Calculated properties

According to rev-vdW-DF2, the band of the O-H stretch of hydrogen-bonded OH bonded to Mo and Si (one mode per cell) at the reacting site before the step O-H* + O-MoOCl3* → (O)2MoOCl2* + HCl (earlier: MoOCl4 binds at O-H and loses Cl as HCl) on amorphous SiO2 with 4.1 OH per nm² (1.5 nm² cell) (remark: one small patch, and a learned potential made the glass) has a ⟨d⟩ of the stretching bonds of 0.990 Å.